{"formula": "Zr2CO", "sg": "R-3m", "case": "uniaxial [0001] strain of +1%", "xc": "SevenNet-0 (machine-learned potential)", "volume [Å³/atom]": 12.8}
{"formula": "ZnCsSb", "sg": "P-6m2", "xc": "SCAN0", "calculated band gap [eV]": 1.77}
{"formula": "AlCr2B", "sg": "P6_3/mmc", "case": "uniaxial [11-20] strain of -1.6%", "xc": "r²SCAN", "lowest optical phonon at the zone centre (negative if imaginary) [cm⁻¹]": 117.8}
{"formula": "Mg4Pt3AuGa2", "sg": "C2", "case": "+2% biaxial strain in the (001) plane", "xc": "PET-OMAD-S (machine-learned potential)", "volume [Å³/atom]": 17.9}
{"formula": "Ge2SiN4", "sg": "Imma", "case": "-0.75% isotropic strain within the (001) plane", "xc": "GGA-PBEsol", "lowest optical phonon at the zone centre (negative if imaginary) [cm⁻¹]": 173.6, "mean lattice thermal conductivity at 300 K [W/(m K)]": 59.14, "mean lattice thermal conductivity at 300 K with a single isotope of each element [W/(m K)]": 63.50}
{"formula": "AlBPSb", "sg": "P3m1", "case": "+2% (0001) biaxial strain, out-of-plane dimension fixed", "xc": "SevenNet-l3i5 (machine-learned potential)", "energy relative to the unstrained cell [meV/atom]": 7.732, "mean in-plane stress, positive in tension [GPa]": 2.972}
{"formula": "Zn2Pd3Mo", "sg": "P4/mmm", "xc": "r²SCAN", "calculated band gap [eV]": 0.00}
{"formula": "ZrHf2Se3Te3", "sg": "P31m", "xc": "DFT-LDA", "volume [Å³/atom]": 25.7}
{"formula": "ordered AlP0.5As0.5", "sg": "R-3m", "xc": "PET-OMat-S (machine-learned potential)", "elastic constant C44 [GPa]": 32.59, "Poisson's ratio (Hill average)": 0.256, "Vickers hardness (empirical estimate) [GPa]": 5.789, "longitudinal speed of sound in a polycrystal [km/s]": 6.363, "transverse speed of sound in a polycrystal [km/s]": 3.643, "elastic Debye temperature [K]": 423.9}
{"formula": "MgGeSe2", "sg": "P6_3mc", "xc": "HSE", "calculated band gap [eV]": 1.80}
{"formula": "ZnNaRbS2", "sg": "C2/c", "case": "under +3.6% shear between [010] and [100]", "xc": "HSE", "calculated band gap [eV]": 3.42}
{"formula": "GaRbH4", "sg": "F-43m", "xc": "GGA-PBEsol", "static dielectric constant": 5.7}